Simulation summary

crystal, case, functional, remark, activation barrier relative to the adsorbed state [eV], apparent activation barrier relative to the separated reactants [eV], reverse barrier [eV], overall energy barrier (largest energy rise from any state to any later state) [eV]
amorphous SiO2 with 1.4 free OH per nm², "ligand transfer O* + COCl2 → O-COCl* + Cl*, which hands Cl to a top Si atom (originally bonded to 4 O), 1.45 nm² cell", RPBE//r2SCAN+rVV10, "not checked against measurements; one patch of a glass that a learned potential made; the site is in a strained three-membered ring; the surface is metastable, as it has a lower form", 1.57, 1.94, 2.34, 1.94